DFT results

- strontium aluminum niobate (P4/mmm): HSE06 computed smallest direct gap 2.378 eV
- SnGe3O8 (Pmmm), +3% biaxial strain in the (001) plane: rigid-ion Morse (force field) volume 10.5 Å³ per atom
- tin silicide Sn₃Si₅ (R3m): SevenNet-0 (machine-learned potential) volume 25.5 Å³ per atom
- MoReSTe₃ (P3m1), at a pressure of 2 GPa: r²SCAN+D3(BJ) lattice constant a 3.387 Å, lattice constant c 13.27 Å, density 8.784 g/cm³, mean distance to the nearest neighbour 2.603 Å, mean distance from the Mo site to its 3 nearest neighbours 2.432 Å
- SnSiO₄ (F-43m): MACE-MPA-0 (machine-learned potential) bulk modulus 101 GPa
- lithium calcium phosphide LiCaP (P-62m), (0001) biaxial strain, ε∥ = +2%, ε⊥ = 0: GW (G0W0@PBE) computed smallest direct gap 2.569 eV
- GeSi4C5 (R3m), +1.5% biaxial strain in the (0001) plane: GFN1-xTB (tight binding) volume 11.8 Å³ per atom
- Pb3ZrTi2O9 (Pmm2), +2% biaxial strain in the (100) plane: r2SCAN strain normal to the (100) plane -1.489 %
- Sr3Pt2S7 (C2/m), at 1 GPa: r²SCAN+rVV10 (remark: doubtful) density of states within about 0.4 eV of the Fermi level 0.408 states/eV per atom
- CsPbFBr2 (P4/mmm), -2.25% uniaxial strain along [110]: LDA hole mass (harmonic mean over directions) 0.155 m_e, energy relative to the unstrained cell 0.831 meV/atom, uniaxial stress, positive in tension -0.334 GPa
- SnSeTe, 2D form: PBE mean distance to the nearest neighbour 2.891 Å, height between the outermost atoms 4.031 Å, lattice constant a 3.749 Å, mean distance from the Sn site to its 6 nearest neighbours 2.968 Å
- sodium lithium tantalum oxide NaLiTa₂O₆ (R3): PBE computed band gap 4.58 eV
- Pt₂Ni₂SiGe₃ (Pm), ε = +1% along [001], all other strain components zero: RPBE density of states within about 0.2 eV of the Fermi level 0.369 states/eV per atom
- SiGe (P6₃/mmc): LDA formation energy 0.35 eV per atom
- hafnium zirconium titanium oxide HfZrTiO₆ (P3m1): PBE mean electron effective mass 2.02 electron masses
- scandium indium nitride ScInN₂ (R-3m), -0.8% equibiaxial strain in (0001): PBEsol (remark: without LO-TO splitting) highest zone-center phonon frequency 591 cm⁻¹